DFT results

With r²SCAN+rVV10, we obtain for Bi2WO4(TeO3)2 (C2/c) a bulk modulus K of 63 GPa.